Relaxed structures from a DFT study of an O vacancy holding one H in amorphous In-Ti oxide (In:Ti = 5:1)

They can include metastable forms and reference structures, such as a clean host or a free molecule. Learned potentials proposed many of the starting structures, and made any amorphous part.

A periodic cell (HIn50O94Ti10, charge +1), relaxed in r2SCAN:
155
Lattice="12.5954 0 0 0 12.5954 0 0 0 12.5954" pbc="T T T"
O 9.923 0.111 0.192
In 4.455 11.007 0.172
In 1.276 9.387 0.274
In 7.714 0.145 0.374
In 10.041 10.521 0.36
O 5.584 0.303 0.469
O 12.461 1.056 0.463
In 1.51 2.326 0.466
O 7.792 7.348 0.523
O 3.549 2.191 0.644
In 4.552 7.213 0.648
O 0.786 7.382 0.607
O 2.231 11.31 0.551
O 7.993 10.698 0.819
O 7.935 3.162 0.907
O 10.498 5.452 0.89
In 7.879 5.296 1.025
In 11.183 7.44 1.055
In 4.909 3.576 1.327
O 5.694 5.472 1.538
O 2.867 8.542 1.687
In 7.608 8.92 1.838
O 9.83 8.821 1.898
In 11.179 0.667 2.022
In 11.561 4.232 2.233
O 4.884 10.94 2.208
O 0.647 5.642 2.257
O 5.695 8.057 2.292
O 0.846 3.161 2.356
O 0.575 9.652 2.372
O 7.72 0.57 2.469
Ti 1.39 7.497 2.532
In 5.246 0.435 2.575
O 10.48 11.354 2.562
In 1.737 11.45 2.607
O 10.374 2.458 2.731
O 3.02 6.334 2.812
In 8.04 2.671 2.908
O 5.858 2.549 2.976
O 3.394 3.503 2.997
Ti 2.094 4.787 3.021
O 3.067 0.445 3.147
O 7.887 5.095 3.095
O 11.995 7.5 3.215
In 4.191 9.311 3.252
O 0.296 0.287 3.369
In 6.097 6.361 3.512
In 11.242 9.5 3.482
In 8.606 11.577 3.457
In 1.731 1.933 3.802
O 7.543 9.831 3.751
O 11.016 4.673 4.215
O 2.682 10.539 4.288
O 1.843 7.906 4.38
O 5.401 0.272 4.652
In 4.782 3.153 4.724
O 7.654 7.257 4.711
H 10.719 0.736 4.812
O 1.706 5.033 4.797
O 5 5.259 4.841
O 8.523 3.187 4.909
In 8.898 5.396 4.872
O 4.69 8.236 4.93
O 12.446 10.714 4.937
In 10.703 2.664 5.005
O 9.843 9.42 5.097
In 12.142 6.294 5.202
In 3.353 6.5 5.215
O 0.18 2.257 5.338
Ti 1.269 9.422 5.346
In 3.449 12.421 5.303
Ti 12.502 12.532 5.337
O 3.048 2.199 5.439
Ti 8.059 8.884 5.379
O 8.487 12.188 5.377
O 10.212 6.433 6.034
O 12.433 8.316 5.97
O 1.51 -0.001 6.06
In 6.529 12.009 6.147
In 1.478 3.583 6.495
O 6.759 9.909 6.473
O 5.624 2.821 6.602
O 2.219 9.709 6.78
O 0.086 5.131 6.909
O 7.766 5.167 6.882
In 4.58 9.099 6.89
O 4.551 11.502 6.873
O 9.862 2.361 6.992
In 7.676 2.962 6.951
In 9.566 0.173 7.065
O 3.437 7.277 7.097
In 10.794 9.115 7.056
O 11.685 12.545 7.051
O 8.655 8.307 7.219
O 7.496 0.803 7.434
O 3.067 4.701 7.363
In 9.399 6.344 7.94
O 9.564 10.752 7.942
O 2.017 2.254 8.098
Ti 6.545 6.055 8.098
O 5.911 7.787 8.111
In 4.251 3.094 8.159
In 0.697 0.621 8.261
Ti 2.687 6.306 8.462
In 7.692 9.698 8.511
O 10.936 7.613 8.599
O 1.287 7.533 8.685
In 12.345 6.012 8.764
In 1.629 9.607 8.801
O 12.003 10.009 8.764
O 5.55 4.793 8.854
O 3.993 9.639 8.926
O 2.076 11.799 8.917
In 10.171 2.749 9.023
In 4.308 11.739 8.959
O 7.927 2.677 9.14
O 10.482 4.875 9.116
O 6.653 11.509 9.104
O 5.223 1.233 9.235
O 9.865 0.442 9.304
Ti 7.03 0.737 9.307
O 7.811 6.364 9.34
O 12.182 2.123 9.462
Ti 10.747 11.345 9.479
O 1.483 5.129 9.628
O 3.706 6.71 9.864
In 1.44 3.087 10.028
O 3.598 3.303 10.17
In 5.075 8.336 10.186
O 7.252 8.804 10.373
O 12.203 12.161 10.4
In 11.289 8.54 10.481
O 9.953 10.366 10.74
In 4.689 4.997 10.866
O 12.102 6.492 10.947
O 1.465 9.805 10.878
O 3.966 12.058 11.005
O 7.482 0.985 11.094
In 1.696 11.916 11.075
O 1.979 1.366 11.175
O 10.047 2.976 11.192
Ti 7.82 7.219 11.183
In 7.789 3.102 11.331
In 10.396 5.188 11.296
O 9.664 7.388 11.265
In 11.211 1.195 11.361
In 4.342 1.593 11.372
O 5.87 6.674 11.426
O 8.267 5.155 11.556
In 1.355 5.829 11.777
O 5.691 3.344 11.851
O 0.646 3.869 11.964
O 4.59 9.055 12.1
O 3.325 5.626 12.467
O 11.663 9.246 12.475

A periodic cell (HIn50O94Ti10, charge +1), relaxed in HSE06:
155
Lattice="12.5954 0 0 0 12.5954 0 0 0 12.5954" pbc="T T T"
O 9.927 0.087 0.204
In 4.423 10.994 0.16
In 1.245 9.394 0.271
In 7.705 0.096 0.372
In 10.042 10.509 0.35
O 5.588 0.269 0.496
O 12.425 1.156 0.497
In 1.522 2.35 0.468
O 7.794 7.353 0.498
O 3.558 2.205 0.628
In 4.553 7.222 0.638
O 0.783 7.386 0.623
O 2.209 11.313 0.555
O 7.995 10.66 0.775
O 7.882 3.19 0.933
O 10.57 5.457 0.879
In 7.827 5.312 1.02
In 11.213 7.437 1.101
In 4.971 3.526 1.333
O 5.674 5.461 1.532
O 2.853 8.546 1.692
In 7.623 8.915 1.829
O 9.846 8.826 1.889
In 11.16 0.668 2.029
O 4.828 10.923 2.191
In 11.588 4.244 2.255
O 0.665 5.666 2.311
O 5.702 8.053 2.288
O 0.888 3.188 2.37
O 0.552 9.674 2.352
O 7.766 0.555 2.458
Ti 1.402 7.5 2.539
In 5.23 0.401 2.581
In 1.736 11.447 2.609
O 10.465 11.367 2.592
O 10.388 2.47 2.734
O 3.018 6.36 2.812
In 8.052 2.647 2.906
O 5.87 2.508 3.008
O 3.444 3.54 2.956
Ti 2.132 4.793 3.017
O 7.885 5.147 3.092
O 3.059 0.444 3.158
O 11.988 7.522 3.232
In 4.176 9.304 3.243
O 0.297 0.295 3.362
In 6.104 6.372 3.503
In 11.233 9.515 3.485
In 8.608 11.583 3.501
O 7.576 9.818 3.746
In 1.732 1.935 3.814
O 11.019 4.684 4.221
O 2.664 10.529 4.288
O 1.815 7.91 4.384
O 5.411 0.145 4.629
In 4.776 3.198 4.716
O 7.638 7.272 4.747
H 10.736 0.749 4.795
O 1.805 4.992 4.785
O 5.003 5.291 4.829
O 8.532 3.187 4.894
In 8.87 5.386 4.88
O 4.667 8.265 4.933
O 12.455 10.725 4.929
In 10.711 2.678 5.009
O 9.84 9.403 5.106
In 12.092 6.339 5.2
In 3.353 6.524 5.197
O 0.185 2.294 5.338
In 3.457 12.387 5.291
Ti 12.505 12.533 5.306
O 3.065 2.22 5.411
Ti 8.062 8.882 5.393
Ti 1.255 9.425 5.362
O 8.493 12.171 5.418
O 1.514 0.03 6.012
O 10.181 6.396 6.048
O 12.405 8.344 5.977
In 6.529 11.997 6.178
In 1.503 3.623 6.476
O 6.761 9.9 6.501
O 5.628 2.831 6.587
O 2.147 9.752 6.8
O 7.763 5.136 6.889
O 0.15 5.214 6.874
In 4.599 9.057 6.902
O 4.547 11.528 6.896
O 9.858 2.357 6.995
In 7.679 2.942 6.954
O 11.704 12.569 7.014
In 9.581 0.172 7.093
O 3.331 7.313 7.063
In 10.784 9.13 7.074
O 8.663 8.33 7.237
O 3.091 4.715 7.382
O 7.495 0.798 7.45
In 9.387 6.35 7.953
O 9.593 10.762 7.96
O 2.015 2.291 8.075
Ti 6.539 5.992 8.105
O 5.858 7.666 8.054
In 0.737 0.651 8.177
In 4.263 3.106 8.155
Ti 2.669 6.312 8.444
In 7.737 9.745 8.529
O 10.936 7.608 8.584
O 1.285 7.542 8.748
In 12.342 6.022 8.75
In 1.605 9.609 8.822
O 11.991 10.006 8.817
O 5.579 4.728 8.884
O 4.027 9.632 8.906
O 2.05 11.82 8.924
In 10.19 2.737 9.027
In 4.303 11.73 8.967
O 10.498 4.867 9.107
O 6.673 11.527 9.117
O 5.233 1.231 9.246
O 7.943 2.649 9.15
O 9.909 0.429 9.304
Ti 7.024 0.75 9.32
O 7.804 6.329 9.334
O 12.202 2.077 9.459
Ti 10.765 11.338 9.535
O 1.467 5.127 9.602
O 3.735 6.683 9.798
In 1.438 3.085 10.021
O 3.589 3.293 10.159
In 5.068 8.312 10.173
O 7.224 8.768 10.315
In 11.242 8.511 10.477
O 12.157 12.105 10.539
O 9.916 10.342 10.734
In 4.673 4.987 10.865
O 12.084 6.488 10.94
O 1.538 9.828 10.895
O 3.963 12.071 11.003
O 7.488 0.979 11.109
In 1.683 11.931 11.073
O 1.966 1.371 11.187
O 10.054 2.972 11.184
Ti 7.798 7.199 11.153
O 9.618 7.356 11.187
In 7.79 3.092 11.342
In 10.386 5.191 11.294
In 11.211 1.199 11.386
In 4.318 1.602 11.361
O 5.867 6.658 11.412
O 8.27 5.138 11.573
O 5.686 3.336 11.842
In 1.34 5.851 11.751
O 0.699 3.885 11.949
O 4.607 9.05 12.086
O 3.308 5.702 12.408
O 11.642 9.218 12.451

A periodic cell (HIn50O94Ti10, net moment 1 μB), relaxed in r2SCAN:
155
Lattice="12.5954 0 0 0 12.5954 0 0 0 12.5954" pbc="T T T"
In 4.351 10.968 0.148
O 9.842 0.165 0.21
In 7.586 12.556 0.243
In 1.224 9.43 0.256
In 10.052 10.592 0.287
O 5.477 0.26 0.381
O 7.759 7.364 0.435
In 11.028 7.46 0.54
O 7.97 10.539 0.514
In 1.558 2.269 0.628
In 4.595 7.205 0.643
O 0.638 7.455 0.6
O 2.174 11.367 0.552
O 12.473 0.998 0.655
O 3.619 2.23 0.724
O 10.447 5.466 0.821
O 7.725 3.217 1.029
In 7.971 5.337 1.085
In 5.143 3.557 1.34
O 5.767 5.523 1.577
O 2.791 8.532 1.599
O 9.889 8.725 1.736
In 7.66 8.907 1.775
O 0.838 5.538 1.99
In 10.996 0.704 2.148
In 11.67 4.386 2.163
O 4.67 10.967 2.199
O 7.394 0.295 2.319
O 5.662 8.166 2.251
O 0.457 9.742 2.293
O 10.49 2.736 2.367
Ti 1.353 7.419 2.483
O 10.411 11.246 2.465
In 5.147 0.409 2.555
O 0.968 3.125 2.553
In 1.59 11.511 2.584
O 2.988 6.356 2.827
In 8.061 2.33 2.871
O 3.647 3.765 2.913
O 8.077 5.898 3.033
O 5.886 2.451 3.065
Ti 2.166 4.714 3.07
O 2.901 0.506 3.209
In 4.03 9.288 3.206
O 12.194 7.411 3.35
In 11.185 9.357 3.333
In 8.611 11.669 3.516
O 0.067 0.23 3.578
In 6.12 6.579 3.57
O 7.668 9.775 3.666
O 9.468 1.026 3.825
In 1.49 1.795 4.065
O 11.08 4.708 4.182
O 2.546 10.551 4.246
O 1.993 8.014 4.295
O 5.284 0.139 4.648
In 4.798 3.278 4.699
O 8.396 3.443 4.747
In 10.5 2.716 4.761
O 1.654 5.191 4.816
O 5.073 5.372 4.884
In 8.876 5.566 4.864
O 4.714 8.291 4.892
O 12.391 10.479 5.035
O 7.517 7.392 5.052
O 9.946 9.196 5.053
In 12.188 6.232 5.248
In 3.386 6.573 5.175
H 10.762 0.199 5.275
In 3.357 12.204 5.282
O 2.877 2.639 5.355
Ti 8.065 9.032 5.423
Ti 1.278 9.275 5.425
Ti 12.39 12.197 5.488
O 8.377 11.546 5.55
O 1.453 0.366 5.917
O 10.263 6.402 6.084
O 12.594 8.15 6.165
In 6.434 11.963 6.195
O 5.599 2.853 6.565
In 1.659 3.832 6.598
O 6.655 9.838 6.618
O 9.87 2.321 6.819
In 7.689 2.979 6.829
O 2.174 9.926 6.792
In 9.581 0.112 6.873
O 7.797 5.148 6.902
In 4.644 9.022 6.915
O 4.486 11.541 6.915
O 0.107 5.1 7.013
O 3.175 7.429 7.03
In 10.842 9.046 7.015
O 7.516 0.844 7.272
O 8.737 8.376 7.301
O 11.848 12.334 7.296
O 3.24 4.833 7.492
O 9.687 10.766 7.851
In 9.398 6.344 7.952
O 2.107 2.375 8.11
Ti 6.559 5.936 8.143
O 5.777 7.547 8.078
In 0.826 0.739 8.207
In 4.324 3.084 8.229
Ti 2.671 6.397 8.509
O 10.969 7.559 8.602
In 7.852 9.819 8.564
In 1.644 9.644 8.806
O 12.04 9.993 8.782
In 10.203 2.664 8.933
In 12.352 5.99 8.874
O 1.253 7.572 8.874
O 4.043 9.639 8.908
O 2.093 11.873 8.922
O 5.653 4.645 8.979
O 6.733 11.581 9.034
In 4.329 11.752 8.975
O 9.813 0.484 9.113
O 7.967 2.672 9.064
O 10.489 4.809 9.101
Ti 7.099 0.819 9.215
O 5.271 1.25 9.192
O 12.236 2.139 9.448
O 7.85 6.335 9.36
Ti 10.794 11.469 9.369
O 1.51 5.148 9.712
O 3.754 6.724 9.845
In 1.459 3.102 10.123
O 3.598 3.264 10.235
In 5.107 8.336 10.171
In 11.229 8.677 10.335
O 7.243 8.793 10.3
O 12.142 12.198 10.502
O 9.875 10.476 10.563
In 4.664 4.989 10.889
O 1.6 9.861 10.882
O 7.483 0.998 11.044
O 3.934 12.067 10.978
O 12.031 6.405 11.059
In 1.663 11.955 11.069
O 10.03 2.894 11.162
Ti 7.811 7.22 11.159
O 1.954 1.385 11.283
In 10.389 5.041 11.268
O 9.688 7.493 11.286
In 4.347 1.571 11.443
In 7.783 3.087 11.354
O 5.888 6.658 11.39
In 11.276 1.234 11.526
O 8.295 5.124 11.586
O 5.71 3.33 11.828
In 1.301 5.79 11.94
O 0.638 3.796 12.08
O 4.629 9.043 12.083
O 11.667 9.39 12.274
O 3.322 5.687 12.44

A periodic cell (HIn50O94Ti10, net moment 1 μB), relaxed in HSE06:
155
Lattice="12.5954 0 0 0 12.5954 0 0 0 12.5954" pbc="T T T"
In 4.32 10.966 0.138
O 9.836 0.152 0.222
In 7.566 12.539 0.243
In 1.204 9.423 0.254
In 10.057 10.595 0.306
O 5.458 0.245 0.392
O 7.76 7.36 0.435
In 11.027 7.456 0.542
O 7.981 10.535 0.516
O 2.155 11.357 0.55
O 12.449 1.043 0.645
In 1.537 2.295 0.61
In 4.603 7.211 0.634
O 0.634 7.446 0.607
O 3.592 2.262 0.707
O 10.476 5.466 0.813
O 7.751 3.214 1.05
In 7.942 5.331 1.084
In 5.118 3.551 1.352
O 5.757 5.512 1.563
O 2.772 8.529 1.61
O 9.898 8.725 1.734
In 7.667 8.908 1.77
O 0.819 5.546 2.04
In 11 0.709 2.151
In 11.659 4.41 2.197
O 4.652 10.944 2.178
O 7.381 0.279 2.315
O 5.668 8.15 2.251
O 0.441 9.755 2.278
O 10.548 2.735 2.413
Ti 1.341 7.419 2.492
O 10.406 11.252 2.472
In 5.154 0.368 2.567
O 0.996 3.132 2.556
In 1.596 11.493 2.586
O 2.955 6.364 2.836
In 8.022 2.318 2.887
O 3.645 3.803 2.912
O 8.054 5.844 3.042
O 5.856 2.436 3.073
Ti 2.152 4.719 3.092
O 2.922 0.474 3.209
In 4.025 9.278 3.193
In 11.183 9.361 3.332
O 12.191 7.427 3.358
In 8.613 11.676 3.522
O 0.088 0.235 3.555
In 6.127 6.57 3.559
O 7.693 9.774 3.661
O 9.447 1.033 3.794
In 1.527 1.779 4.033
O 11.059 4.72 4.203
O 2.542 10.534 4.245
O 1.965 8.021 4.305
O 5.288 0.063 4.64
In 4.782 3.31 4.7
In 10.493 2.705 4.753
O 8.391 3.431 4.758
O 1.651 5.212 4.824
O 5.052 5.397 4.858
In 8.88 5.544 4.862
O 4.698 8.313 4.888
O 7.537 7.402 5.026
O 12.405 10.509 5.025
O 9.946 9.206 5.055
In 3.374 6.603 5.154
H 10.772 0.219 5.254
O 2.849 2.697 5.319
In 12.171 6.247 5.257
In 3.365 12.159 5.282
Ti 8.08 9.023 5.413
Ti 1.26 9.287 5.429
Ti 12.402 12.22 5.468
O 8.38 11.58 5.553
O 1.476 0.366 5.882
O 10.244 6.391 6.087
O 12.563 8.176 6.154
In 6.438 11.956 6.207
O 5.593 2.871 6.557
In 1.665 3.857 6.603
O 6.667 9.835 6.611
O 9.853 2.313 6.822
In 7.684 2.968 6.84
O 2.134 9.911 6.803
In 9.584 0.116 6.886
O 7.789 5.138 6.924
In 4.687 8.976 6.924
O 4.491 11.572 6.933
O 0.122 5.129 7.014
O 3.208 7.409 7.029
In 10.831 9.054 7.021
O 7.502 0.839 7.29
O 8.742 8.387 7.298
O 11.873 12.351 7.261
O 3.242 4.827 7.516
O 9.698 10.771 7.859
In 9.407 6.343 7.954
O 2.116 2.381 8.091
O 5.808 7.511 8.073
In 0.84 0.75 8.185
In 4.332 3.088 8.235
Ti 6.579 5.915 8.175
Ti 2.69 6.395 8.506
O 10.969 7.563 8.604
In 7.857 9.824 8.56
In 1.622 9.643 8.816
O 12.029 9.992 8.808
In 10.216 2.662 8.93
In 12.361 6.004 8.875
O 1.28 7.569 8.862
O 4.087 9.632 8.893
O 2.079 11.875 8.925
O 5.663 4.634 8.995
O 6.757 11.584 9.048
In 4.315 11.743 8.979
O 9.853 0.48 9.107
O 7.974 2.647 9.076
O 10.501 4.809 9.104
Ti 7.085 0.817 9.223
O 5.279 1.244 9.193
O 12.257 2.143 9.413
O 7.875 6.322 9.372
Ti 10.8 11.463 9.382
O 1.516 5.154 9.701
O 3.779 6.717 9.823
In 1.467 3.105 10.108
O 3.608 3.257 10.234
In 5.114 8.331 10.176
In 11.183 8.676 10.338
O 7.254 8.769 10.285
O 12.127 12.203 10.521
O 9.879 10.486 10.563
In 4.668 4.982 10.897
O 1.612 9.875 10.889
O 12.029 6.403 11.047
O 3.928 12.077 10.974
O 7.48 0.994 11.057
In 1.651 11.965 11.065
O 10.042 2.89 11.152
Ti 7.81 7.211 11.16
O 1.947 1.388 11.279
In 10.389 5.04 11.266
O 9.678 7.478 11.292
In 7.786 3.074 11.369
O 5.899 6.655 11.382
In 11.247 1.219 11.534
In 4.331 1.575 11.457
O 8.302 5.108 11.601
O 5.712 3.329 11.849
In 1.304 5.807 11.912
O 0.679 3.821 12.053
O 4.637 9.044 12.081
O 11.649 9.377 12.266
O 3.321 5.734 12.407

A periodic cell (HIn50O94Ti10, charge -1), relaxed in r2SCAN:
155
Lattice="12.5954 0 0 0 12.5954 0 0 0 12.5954" pbc="T T T"
O 9.88 0.159 0.174
In 4.38 10.997 0.173
In 7.648 0.005 0.263
In 1.243 9.435 0.281
In 10.065 10.597 0.279
O 5.536 0.259 0.404
O 7.762 7.391 0.45
O 7.975 10.564 0.49
O 0.655 7.455 0.602
In 11.037 7.471 0.557
O 2.202 11.367 0.57
O 12.541 0.943 0.656
In 1.622 2.232 0.669
O 3.688 2.209 0.735
In 4.568 7.234 0.657
O 10.421 5.499 0.813
O 7.625 3.234 1.006
In 7.969 5.359 1.047
In 5.231 3.541 1.344
O 5.737 5.557 1.525
O 2.815 8.534 1.614
O 9.881 8.722 1.753
In 7.645 8.965 1.772
O 10.378 2.738 1.947
O 0.803 5.528 1.998
In 11.019 0.735 2.119
In 11.638 4.324 2.116
O 4.672 11.02 2.236
O 7.5 0.383 2.34
O 5.674 8.177 2.273
O 0.474 9.754 2.305
O 10.416 11.253 2.435
O 0.955 3.109 2.529
Ti 1.349 7.398 2.482
In 5.25 0.452 2.559
In 1.591 11.544 2.608
O 2.964 6.338 2.811
In 8.23 2.455 2.866
O 3.667 3.776 2.885
Ti 2.156 4.674 3.045
O 5.959 2.485 3.095
O 7.965 5.542 3.063
In 4.037 9.318 3.228
O 2.743 0.602 3.271
O 12.192 7.423 3.345
In 11.197 9.382 3.326
In 6.118 6.516 3.53
O 0 0.122 3.604
O 7.682 9.867 3.645
In 8.694 11.757 3.557
O 9.654 1.114 3.802
O 11.047 4.691 4.123
In 1.216 1.85 4.204
O 1.991 8 4.298
O 2.557 10.572 4.276
O 5.265 0.221 4.641
In 4.77 3.232 4.693
O 8.539 3.372 4.831
O 1.664 5.144 4.8
In 8.94 5.488 4.829
O 5.062 5.346 4.869
O 7.595 7.402 4.875
O 4.703 8.281 4.895
In 10.78 2.663 4.975
O 9.941 9.244 5.038
In 3.385 6.55 5.149
O 12.392 10.444 5.094
In 12.196 6.213 5.213
In 3.314 12.341 5.248
H 10.641 12.548 5.322
O 2.87 2.548 5.364
Ti 8.058 9.041 5.36
Ti 1.298 9.262 5.436
Ti 12.342 12.168 5.501
O 8.328 11.606 5.556
O 1.399 0.28 6.015
O 10.276 6.393 6.057
O 0.001 8.129 6.159
In 6.388 11.99 6.189
O 5.604 2.865 6.568
In 1.635 3.777 6.588
O 6.618 9.846 6.566
In 7.702 2.979 6.826
O 2.227 9.837 6.816
In 9.557 0.093 6.923
O 9.876 2.293 6.915
O 7.782 5.168 6.889
In 4.597 9.028 6.901
O 4.438 11.615 6.896
O 0.108 5.098 6.995
O 3.202 7.365 7.026
In 10.839 9.045 6.999
O 8.708 8.359 7.231
O 7.492 0.854 7.29
O 11.791 12.346 7.353
O 3.204 4.79 7.496
In 9.391 6.341 7.918
O 9.662 10.73 7.878
O 2.075 2.35 8.136
Ti 6.558 5.962 8.138
O 5.794 7.585 8.068
In 0.804 0.711 8.226
In 4.328 3.087 8.227
Ti 2.662 6.37 8.501
In 7.8 9.789 8.499
O 10.946 7.563 8.592
In 1.638 9.638 8.824
O 12.044 9.982 8.783
In 12.342 5.992 8.854
O 1.252 7.561 8.861
O 4.052 9.652 8.905
O 2.089 11.853 8.947
In 10.187 2.654 8.982
O 5.64 4.678 8.967
O 6.713 11.573 9.014
In 4.32 11.765 8.968
O 7.947 2.681 9.08
O 10.48 4.816 9.093
O 9.761 0.458 9.164
Ti 7.099 0.809 9.223
O 5.267 1.258 9.206
O 7.855 6.365 9.348
Ti 10.793 11.474 9.384
O 12.221 2.131 9.516
O 1.487 5.139 9.716
O 3.757 6.733 9.82
In 1.464 3.092 10.14
O 3.596 3.281 10.227
In 5.1 8.353 10.174
In 11.227 8.674 10.336
O 7.246 8.811 10.286
O 12.154 12.2 10.502
O 9.908 10.468 10.589
In 4.657 5.011 10.889
O 1.613 9.853 10.902
O 7.472 1.003 11.049
O 3.962 12.071 10.989
O 12.027 6.41 11.055
In 1.676 11.952 11.092
O 10.022 2.914 11.173
Ti 7.804 7.245 11.152
O 1.995 1.38 11.3
In 7.77 3.098 11.339
In 10.367 5.071 11.257
O 9.683 7.498 11.286
In 4.368 1.581 11.428
O 5.891 6.685 11.378
In 11.32 1.27 11.549
O 8.275 5.145 11.56
O 5.702 3.349 11.789
In 1.286 5.777 11.94
O 0.678 3.767 12.11
O 4.65 9.069 12.096
O 11.68 9.377 12.287
O 3.307 5.73 12.412

A periodic cell (HIn50O94Ti10, charge -1), relaxed in HSE06:
155
Lattice="12.5954 0 0 0 12.5954 0 0 0 12.5954" pbc="T T T"
O 9.878 0.143 0.18
In 4.352 10.992 0.163
In 1.23 9.425 0.276
In 10.078 10.594 0.294
In 7.637 12.567 0.255
O 5.528 0.236 0.415
O 7.755 7.397 0.43
O 7.995 10.549 0.498
O 12.514 0.995 0.645
In 1.605 2.258 0.646
O 0.653 7.443 0.611
In 11.041 7.462 0.55
O 2.179 11.356 0.566
O 3.665 2.234 0.714
In 4.581 7.236 0.652
O 10.455 5.494 0.798
O 7.623 3.255 1.048
In 7.925 5.369 1.058
In 5.212 3.534 1.36
O 5.733 5.548 1.542
O 2.798 8.522 1.621
O 9.902 8.723 1.74
In 7.671 8.949 1.774
O 10.383 2.732 1.982
O 0.777 5.527 2.043
In 11.019 0.735 2.124
In 11.617 4.33 2.14
O 4.64 11.001 2.215
O 7.507 0.362 2.331
O 5.681 8.177 2.265
O 0.454 9.768 2.285
O 10.412 11.254 2.445
O 0.961 3.108 2.531
Ti 1.334 7.39 2.489
In 5.27 0.407 2.567
In 1.593 11.527 2.61
O 2.922 6.338 2.818
In 8.226 2.417 2.867
O 3.649 3.808 2.872
O 8.016 5.733 3.046
O 5.916 2.45 3.1
Ti 2.131 4.673 3.065
In 4.026 9.308 3.211
O 2.764 0.562 3.288
In 11.194 9.38 3.327
O 12.191 7.434 3.357
O 0.013 0.127 3.584
In 6.126 6.559 3.553
O 7.715 9.843 3.649
In 8.695 11.746 3.567
O 9.642 1.103 3.806
O 11.031 4.686 4.141
In 1.257 1.823 4.171
O 1.967 8.008 4.302
O 2.551 10.546 4.271
O 5.275 0.105 4.62
In 4.752 3.268 4.679
O 8.485 3.385 4.8
O 1.644 5.172 4.805
O 5.042 5.37 4.836
In 8.942 5.464 4.816
O 4.69 8.288 4.88
In 10.809 2.637 4.975
O 7.566 7.427 4.95
O 9.948 9.243 5.045
In 3.364 6.567 5.123
O 12.413 10.472 5.092
In 12.175 6.226 5.221
In 3.326 12.272 5.244
O 2.828 2.641 5.319
H 10.646 12.533 5.315
Ti 8.071 9.04 5.379
Ti 1.287 9.265 5.445
Ti 12.355 12.188 5.493
O 8.325 11.622 5.563
O 1.422 0.291 5.979
O 10.25 6.376 6.053
O 12.573 8.149 6.152
In 6.39 11.985 6.21
O 5.587 2.876 6.551
In 1.637 3.815 6.594
O 6.622 9.847 6.588
In 7.69 2.966 6.813
O 2.196 9.832 6.824
In 9.559 0.102 6.927
O 9.849 2.3 6.902
O 7.782 5.144 6.915
In 4.653 8.948 6.912
O 4.444 11.699 6.929
O 0.108 5.12 6.998
O 3.214 7.348 7.012
In 10.836 9.058 7.006
O 7.484 0.855 7.305
O 8.727 8.388 7.254
O 11.824 12.362 7.328
O 3.208 4.791 7.518
In 9.398 6.346 7.917
O 9.678 10.751 7.881
O 2.077 2.365 8.115
O 5.813 7.519 8.057
In 0.828 0.722 8.202
In 4.333 3.091 8.23
Ti 6.58 5.921 8.168
Ti 2.676 6.371 8.499
In 7.821 9.818 8.517
O 10.953 7.563 8.589
In 1.617 9.638 8.829
O 12.034 9.981 8.801
In 12.349 6.002 8.858
O 1.277 7.56 8.853
O 4.108 9.641 8.88
In 10.195 2.657 8.973
O 5.651 4.652 8.987
O 6.738 11.591 9.035
In 4.316 11.752 8.978
O 2.079 11.853 8.952
O 7.954 2.661 9.091
O 10.49 4.818 9.096
O 9.811 0.463 9.153
Ti 7.086 0.826 9.234
O 5.278 1.265 9.222
O 7.88 6.342 9.358
Ti 10.805 11.475 9.391
O 12.234 2.129 9.496
O 1.494 5.145 9.701
O 3.776 6.725 9.799
In 1.469 3.095 10.126
O 3.6 3.275 10.224
In 5.106 8.344 10.18
In 11.183 8.673 10.332
O 7.25 8.786 10.266
O 12.142 12.195 10.522
O 9.908 10.477 10.578
In 4.659 5.002 10.894
O 1.63 9.863 10.905
O 12.028 6.405 11.044
O 3.959 12.081 10.987
O 7.479 1.005 11.064
Ti 7.804 7.234 11.147
In 1.666 11.958 11.088
O 10.028 2.911 11.164
O 1.985 1.38 11.29
In 10.363 5.071 11.255
O 9.675 7.48 11.281
In 4.354 1.587 11.436
In 7.772 3.092 11.357
O 5.899 6.675 11.367
In 11.296 1.257 11.543
O 8.279 5.131 11.586
O 5.704 3.347 11.81
In 1.294 5.793 11.913
O 0.724 3.793 12.083
O 4.649 9.067 12.091
O 11.668 9.361 12.269
O 3.311 5.773 12.382
